Compound & Symmetry & Method & Volume per atom [Å³ per atom] \\
\hline
Nb2CN & I-42m & DFT-r2SCAN & 11.0 \\
RbCrCl3 & Pm-3m & r2SCAN+rVV10 & 24.1 \\